First-principles data

Within HSEsol, triclinic Ag8CuMg15Ga7SnS32 (space group No. 1) is found to have a formation energy of -1.05 eV/atom.
B-Ta2O5 (space group No. 15) was studied in DFT (PBEsol), where its bulk modulus equals 129 GPa.
Experimentally, ReCl3 (hexagonal, R-3m) has a formation enthalpy of -263.6 kJ/mol (298 K). monoclinic ReCl3 (space group No. 11) was studied in r2SCAN+rVV10, where its formation energy equals -0.91 eV/atom.
Within DFT (PBEsol), monoclinic NaLaNi4In4 (space group No. 10) is found to have a bulk modulus of 69 GPa.
MnAlSi62 (space group R3m) was studied in r2SCANh, where its calculated band gap equals 0.33 eV.
monoclinic AuRuTe4 (space group No. 10) was studied in r2SCAN+rVV10, where its volume equals 26.3 Å³/atom.
Hf4Ge5Se5 (space group I4/mmm) was studied in r2SCAN+rVV10, where its shear modulus equals 60 GPa and its Young's modulus equals 150 GPa.
LaPd5Al2 (space group I4/mmm) was studied in r2SCAN meta-GGA, where its density equals 9.11 g/cm³, its energy above competing phases equals -7 meV/atom, its cohesive energy equals 4.85 eV/atom and its states at Fermi level equals 0.29 per eV per atom.
Experimentally, Ge3N4 (γ, spinel, Fd-3m) has a shear modulus of 141 GPa (nanoindentation). Within r2SCAN meta-GGA, beta-Ge3N4 is found to have a shear modulus of 88 GPa and a Young's modulus of 230 GPa.
rhombohedral GdSc15O24 (space group No. 148) was studied in HSE06 hybrid DFT, where its calculated band gap equals 5.56 eV.
rhombohedral LiTaN2 (space group No. 166) was studied in DD-r2SCANH with spin-orbit coupling, where its calculated band gap equals 2.17 eV.
cubic Mn2TaAl (space group No. 225) was studied in r2SCAN meta-GGA, where its shear modulus equals 75 GPa and its Young's modulus equals 184 GPa.
Within HSE06+D3, rhombohedral LiBiF6 (space group No. 148) is found to have a formation energy of -2.24 eV/atom.
trigonal Li3HfSnN3 (space group No. 156) was studied in HSE06 hybrid DFT, where its calculated band gap equals 0.89 eV.
The Be self-interstitial in orthorhombic BeSiN2 (space group No. 33) was studied in the study of a defect (r2SCAN, against HSE06's band edges), where its defect's formation energy in mid-gap, under the growth that favours it equals 4.01 eV and its interstitial's formation energy in mid-gap, from its element equals 3.77 eV.
trigonal GeTe (space group No. 156) was studied in rev-vdW-DF2, where its net magnetic moment equals 0.00 μB/atom.
tetragonal PbTiO3 was studied in r2SCAN+rVV10, where its net magnetic moment equals 0.00 μB/atom.
CsCl-type TaW was studied in r2SCAN meta-GGA, where its shear modulus equals 72 GPa and its Young's modulus equals 197 GPa.
Within r2SCAN+rVV10, NaSiB3O7 (space group P21) is found to have a calculated band gap of 5.67 eV.
The (10-11) surface plane of hexagonal Zr5Al3C (space group No. 193) was studied in r2SCAN meta-GGA, where its surface energy equals 1.96 J/m2.
Within G0W0 with spin-orbit coupling, trigonal Mg9Zn3As4Te6 (space group No. 156) is found to have a calculated band gap of 1.48 eV.
The (001) surface plane of inverse spinel NiFe2O4 (space group No. 74) was studied in r2SCAN meta-GGA (remark: may be polar), where its surface energy equals 1.52 J/m2.
orthorhombic Ge4TeSe3 (space group No. 31) was studied in HSE06 hybrid DFT, where its calculated least direct gap equals 0.94 eV.
monoclinic Zr3O3N2 (space group No. 8) was studied in r2SCAN meta-GGA, where its formation energy equals -2.90 eV/atom.
triclinic ZnGa3ON3 (space group No. 1) was studied in r2SCAN meta-GGA, where its density equals 6.00 g/cm³, its energy above competing phases equals 32 meV/atom and its cohesive energy equals 4.27 eV/atom.
Within r2SCAN meta-GGA, tetragonal Fe16Ag2Ga5Te4 (space group No. 123) is found to have a formation energy of 0.05 eV/atom.
The (211) surface of Ni4CuGa3 (space group Im-3m) (no spin) was studied in r2SCAN meta-GGA, where its surface energy equals 1.67 J/m2.
tetragonal Mn2Al3Si (space group No. 99) was studied in r2SCAN meta-GGA, where its bulk modulus equals 139 GPa.
Experiment gives MgCl2 (R-3m) a band gap of 9.2 eV. Within HSE06 hybrid DFT, β-MgCl2 is found to have a calculated least direct gap of 6.99 eV.
Within r2SCAN meta-GGA, trigonal KHf2Ti3C4O2 (space group No. 164) is found to have a formation energy of -1.60 eV/atom.
tetragonal K3BeF5 (space group No. 140) was studied in DFT (PBEsol), where its net magnetic moment equals 0.00 μB/atom.
Sc3Pd20Ge6 (space group Fm-3m) was studied in r2SCAN meta-GGA, where its bulk modulus equals 159 GPa.